Calculated properties

| crystal | functional | remark | result |
|---|---|---|---|
| C49 HfGe2(010) on an orthorhombic ZrGe2(010) substrate, coincidence cell 2 | r2SCAN+rVV10 | - | W_sep 3.62 J/m^2; shortest interatomic distance across the interface 2.86 Å; work function of HfGe2 minus that of ZrGe2 -1.46 eV |
| TiAl(101) coating on HfO2(111) (baddeleyite type) | r2SCAN+rVV10 | this method failed a lab check: a work of adhesion's change between two substrates | W_sep 1.63 J/m^2; metal–substrate work of adhesion Wa (not exceeding 2σ_metal) 1.63 J/m^2; angle of contact 102 deg |
| tetragonal Cu2ZnGeSe4(001) on a hexagonal InN(10-10) substrate | r2SCAN+rVV10 | - | W_sep 1.15 J/m^2; shortest interatomic distance across the interface 1.89 Å; interface dipole 0.0412 eV |
| cubic HfPdSn(110) on a hexagonal NaO(10-10) substrate | r2SCAN+rVV10 | - | W_sep 4.54 J/m^2; shortest interatomic distance across the interface 1.94 Å; interface dipole 3.46 eV |